First-principles data

r2SCAN gives Hf2MnCo in P4/mmm, tetragonal an energy of formation of -0.22 eV per atom. r2SCAN gives BaMo2O7 in Pbcm an energy of formation of -2.43 eV per atom.